formula, symmetry, system, theory, remark, result
hexagonal GaN, -, "Ge_N center, total spin moment of 2 μB in the +1 charge state and 1 μB in the 0 charge state", DD-r2SCAN, such values missed their lab check, emission width at 0 K (electron capture at charge +1) 0.39 eV; emission width at 0 K (hole capture at charge 0) 0.38 eV
monoclinic HfO2, P21/c, "Zr_Hf–V_O center, on O bonded to 4 Hf at 2.20 Å on average, magnetization 1 μB per cell at charge +1 and 0 μB per cell at charge 0, not the lowest-energy form at charge +1", r²SCAN, such values missed their lab check, emission width at 0 K (electron capture at charge +1) 0.47 eV
4H-SiC, -, "Si_i center, total spin moment of 1 μB in the +1 charge state and 0 μB in the 0 charge state", r²SCAN, a lower state was found; one charge is never the lowest (negative U); such values missed their lab check, emission width at 0 K (electron capture at charge +1) 0.38 eV; emission width at 0 K (hole capture at charge 0) 0.38 eV
c-Si, -, "Ni_Si center, total spin moment of 0 μB in the 0 charge state and 1 μB in the -1 charge state", DD-r2SCAN, the spin is unsure; such values missed their lab check, emission width at 0 K (electron capture at charge 0) 0.12 eV
β-Ga2O3, C2/m, "Cr on Ga's site, on the Ga site with 6 O neighbours at a mean 2.00 Å, net spin 1 μB at charge +2 and 2 μB at charge +1, in a metastable form at charge +2", HISS, may be a broken-symmetry spin state; such values missed their lab check, emission width at 0 K (electron capture at charge +2) 0.60 eV
monoclinic ZrO2, P21/c, "Re on Zr's site, net spin 2 μB at charge +1 and 3 μB at charge 0", DD-r2SCAN, a lower electronic state was found; the host also self-traps holes; such values missed their lab check, emission width at 0 K (hole capture at charge 0) 0.46 eV
β-Si3N4, P63/m, "Ag on Si's site, net spin 3 μB at charge 0 and 2 μB at charge -1", HISS, such values missed their lab check, emission width at 0 K (electron capture at charge 0) 0.63 eV
sapphire (Al2O3), -, "Cd_Al center, total spin moment of 2 μB in the +1 charge state and 1 μB in the 0 charge state", HISS, such values missed their lab check, emission width at 0 K (electron capture at charge +1) 0.58 eV
wurtzite AlN, P63mc, "Zn on Al's site, net spin 2 μB at charge +1 and 1 μB at charge 0", HISS, such values missed their lab check, emission width at 0 K (electron capture at charge +1) 0.53 eV
diamond (C), -, "Ge_C–V_C center, total spin moment of 1 μB in the +1 charge state and 2 μB in the 0 charge state", HISS, such values missed their lab check, emission width at 0 K (electron capture at charge +1) 0.17 eV; emission width at 0 K (hole capture at charge 0) 0.15 eV
alpha-quartz SiO2, P3221, "S_O–V_O center, total magnetization (μB): 1 for q = -1, 0 for q = -2, metastable minimum for q = -2", HISS, the same atoms are lower as another defect; such values missed their lab check, emission width at 0 K (hole capture at charge -2) 0.69 eV
HfZrO4, Pc, "Pt on Hf's site, net spin 1 μB at charge -1 and 0 μB at charge -2, in a metastable form at charge -2", r²SCAN, such values missed their lab check, emission width at 0 K (electron capture at charge -1) 0.50 eV
alpha-Ge, -, "Mn_Ge center, total spin moment of 3 μB in the 0 charge state and 4 μB in the -1 charge state", r²SCAN, may be a broken-symmetry spin state; depends on the cell's size; such values missed their lab check, emission width at 0 K (hole capture at charge -1) 0.04 eV
zinc-blende GaAs, -, "P_Ga center, total spin moment of 0 μB in the +2 charge state and 1 μB in the +1 charge state", DD-r2SCAN, such values missed their lab check, emission width at 0 K (electron capture at charge +2) 0.14 eV; emission width at 0 K (hole capture at charge +1) 0.14 eV
bixbyite In2O3, Ia-3, "Al_In center, on In bonded to 6 O at 2.19 Å on average, magnetization 1 μB per cell at charge +1 and 0 μB per cell at charge 0, not the lowest-energy form at charge 0", HISS, such values missed their lab check, emission width at 0 K (electron capture at charge +1) 0.58 eV
zinc-blende SiGe, F-43m, "C on Si's site next to a vacancy of Si, an ordered alloy, net spin 1 μB at charge -1 and 0 μB at charge -2", HISS, the spin is unsure; the same atoms are lower as another defect; a lower electronic state was found; such values missed their lab check, emission width at 0 K (hole capture at charge -2) 0.10 eV